Calculated properties

[r2SCAN+rVV10] Ba₂MgSb₂ [Ibam, #72]: slope of Eg versus pressure = -49.3 meV/GPa, calculated band gap volume deformation potential = 1.71 eV, calculated volume deformation potential of the minimum direct band gap = 1.71 eV, bulk modulus B = 34.7 GPa
[DFT (r2SCAN)] Sc₄CoPd₂Ag [R-3m, #166]: Sc 3d electron count per atom (filled states) = 1.8, occupied Sc 3d band center relative to the Fermi level = -2.03 eV, Co 3d electron count per atom (filled states) = 7.8, occupied Co 3d band center relative to the Fermi level = -2.02 eV, Pd 4d electron count per atom (filled states) = 9.3, occupied Pd 4d band center relative to the Fermi level = -3.68 eV
[r2SCAN+rVV10 shifted to the HSE06 gap] LaBi3O4Br4 [Amm2]: direct absorption edge (α = 1 μm⁻¹) = 3.63 eV, calculated absorption edge offset above Eg = 0.47 eV, direct absorption edge (α = 10 μm⁻¹) = 4.62 eV, direct absorption coefficient at 589 nm = 0.00 per μm, photovoltaic efficiency limit of a 0.5 μm film from direct optical transitions = 1.1 %
[DFT (r2SCAN)] In₆Ga₅Sn [C2/m, #12]: unscreened free-carrier plasma energy ħω_p = 7.49 eV, lowest of the three principal unscreened plasma energies = 6.95 eV, lowest plasmon excitation energy = 12.17 eV, localised surface plasmon Q factor (−ε1/ε2) for 633 nm light = 1.4, solar energy absorption of an opaque layer = 15 %, light transmittance τv of a 10 nm layer = 12 %